At the HSE06 level, Hf2CSe [R3m, rhombohedral] shows a N(E) within ~0.4 eV of E_F of 0.140 states/eV per atom. At the r2SCAN level, a Lu(Ir) center in A15 Nb3Ir (dopant: Lu, 6.25%) shows a lattice constant a of 5.163 Å, an average distance from the impurity site to the 12 nearest atoms of 2.959 Å and an atomic volume change ΔΩ/Ω_0 of 0.804 %. According to HSE06, the strontium ruthenium zinc phosphide SrRuZnP [P4/nmm, tetragonal] has a calculated E_g of 0.0 eV. According to r2SCAN+rVV10, intermetallic Be12Fe [I4/mmm, tetragonal] has a N(E) within ~0.4 eV of E_F of 0.195 states/eV per atom. At the HSE06 level, the (100) surface of Mo3Al8 [C2/m] (13.5 Å film) shows a N(E) within ~0.2 eV of E_F of 0.252 states/eV per atom. At the HSE06 level, a sheet of CaPb2O2Cl2 shows a calculated maximum gap around the Fermi energy of 4.150 eV and a calculated occupied-unoccupied gap of 4.150 eV. At the r2SCAN level, a V(Ru)^{0} center in intermetallic NbRuRhPt [Pmmm, orthorhombic] (32-atom supercell) shows a N(E) within ~0.4 eV of E_F of 0.572 states/eV per atom. According to MACE-MPA-0 (machine-learned potential), the sodium silver chloride Na2AgCl3 [Fmmm, orthorhombic] has a volume of 23 Å3/atom. At the r2SCAN level, a V(Sb)^{0} center (site 2 of 5) in In5GaPSb5 [Cm, monoclinic] (36-atom supercell) shows a mean radial displacement of the defect's first coordination shell (positive outward) of -0.199 Å and a maximum host-atom displacement Δr_max of 0.713 Å. At the r2SCAN level, a V(Se)^{0} center (next to 1 Cu, 2 Sc and 1 Zr) in scandium copper zirconium selenide ScCuZrSe4 [Imma, orthorhombic] (28-atom supercell, referenced to the pure elements) (remark: doubtful) shows a ΔE_f of 3.7 eV. At the B1WC level, an Al(B) center in bandylite (H4CuBO4Cl) (substitution level 1/4) shows a calculated occupied-unoccupied gap of 2.751 eV, a total spin magnetic moment of the cell of 4 μ_B and a largest atomic spin magnetic moment of 0.743 μ_B. At the r2SCAN level, the intermetallic PtCu2 (11-20) surface [P-3m1, trigonal] (4.0 Å thick) shows a calculated E_g of 0.0 eV. At the HSE06 level, the (100) surface of hafnium palladium silicide Hf2PdSi2 [Immm, orthorhombic] (5.7 Å thick) shows a N(E) within ~0.2 eV of E_F of 0.443 states/eV per atom. At the r2SCAN level, the (110) surface of TaFe [Pm-3m] (4.3 Å film) shows a magnetization M of 0.2 Bohr magnetons per atom. At the r2SCAN level, a neutral Y vacancy (3-fold site) in Y5Pd2Ag [Fmmm] (32-atom cell) shows a mean radial displacement of the defect's first coordination shell (positive outward) of 0.093 Å and a maximum host-atom displacement Δr_max of 0.635 Å. At the r2SCAN+rVV10 level, intermetallic CaPd4Ga6 [P-6m2, hexagonal] shows a N(E) within ~0.4 eV of E_F of 0.333 states/eV per atom. At the PBEsol level, Al substituting for Sn in RbSnBi [P63mc] (1 in 8) (remark: doubtful: the moment doesn't fit the electron count, so bands are partly filled on this k-mesh) shows a total spin magnetic moment of the cell of 0.778 μ_B and a largest atomic spin magnetic moment of 0.157 μ_B. According to r2SCAN+SOC, the (11-20) surface of ZrInSeS [R3m] (7.2 Å film) has a work function φ of 4.1 eV. At the PET-OMat-S (machine-learned potential) level, CaMgLa4Se5S [Pm, monoclinic] shows a bulk modulus K of 60 GPa. At the PET-MAD-S 1.6 (machine-learned potential) level, the scandium aluminum telluride ScAl2Te4 [Imma, orthorhombic] shows a ΔE_f of -0.8 eV/atom. At the HSE06 level, a Bi(Rh)^{0} center in intermetallic RhAu2Bi4 [C2/m, monoclinic] (28-atom supercell) shows a N(E) within ~0.4 eV of E_F of 0.405 states/eV per atom. According to r2SCAN+SOC, a H(i)^{0} center in zirconium titanium oxide Zr6Ti12O [R-3m, rhombohedral] (38-atom supercell, referenced to the pure elements) (remark: doubtful: it includes the strain energy of another functional's geometry) has a ΔE_f of -0.5 eV. According to vdW-DF2, an Ag(Mg) center in barium magnesium aluminum arsenide Ba2MgAl2As4 [P-1, triclinic] (substitution level 1/4) has a calculated occupied-unoccupied gap of 0.000 eV. According to optB86b-vdW, Ag substituting for Zn in MgNi4Zn [F-43m] (1 in 4) has a N(E) within ~0.4 eV of E_F of 0.935 states/eV per atom.